GeAsTe3 in R-3, no. 148 by DFT-HSE06 → net magnetic moment 0.00 μB per atom